Calculated properties

amorphous Si3N4 with 4.3 NH2 and 4.3 NH per nm², tricarbonyl(trimethylenemethane)ruthenium adsorbed on a full inhibitor layer of methanesulfonic acid (bound by MeSO3H + NH2* → CH3SO3* + NH3; 3.4 per nm²), less one molecule per cell,, 1.16 nm² cell
functional: transition-state theory on r2SCAN+rVV10
remark: not checked against measurements; one patch of a glass that a learned potential made; the slab has a lower form; with estimated vibrations
Arrhenius activation energy of molecular desorption at 250 °C: 0.56 eV
log10 of the prefactor of molecular desorption in s⁻¹ at 250 °C: 17.6
log10 of the rate coefficient for molecular desorption in s⁻¹ at 150 °C: 10.9
log10 of the rate coefficient for molecular desorption in s⁻¹ at 250 °C: 12.2
log10 of the rate coefficient for molecular desorption in s⁻¹ at 350 °C: 13.0

amorphous TiO2 with 4.1 OH per nm², reaction butanal → butanal* (bound by its C and its O), 1.46 nm² cell
functional: r2SCAN+rVV10
remark: not checked against measurements; one patch of a glass that a learned potential made
energy of the adsorbed products relative to the separated reactants: -0.88 eV

glassy InGaZnO4, O atom (bonded to 1 In and 2 Ga; 3.67 Å from the defect) at an O vacancy (charge +2; the missing O was bonded to 1 In, 2 Ga and 1 Zn; nearest metals Ga at 2.3 Å, In at 2.4 Å, Ga at 2.5 Å, Ga at 2.8 Å and Zn at 2.9 Å)
functional: DFT-r2SCAN
remark: such values missed their lab check; a learned potential made the glass
C_Q(¹⁷O): 5.99 MHz
η_Q: 0.21

free-standing (010) slab of polar orthorhombic (Pca21) ZrO2 with 6 cation layers, [001] polar axis, added O coverage of 2 per 27 Å² on each face, bound as peroxide
functional: r2SCAN+rVV10
remark: not checked against measurements
interlayer spacing between cation layers 1 and 2 (numbered from the surface, averaged over both faces): 2.365 Å
interlayer spacing between cation layers 2 and 3 (numbered from the surface, averaged over both faces): 2.704 Å
interlayer spacing between cation layers 3 and 4 (numbered from the surface, averaged over both faces): 2.355 Å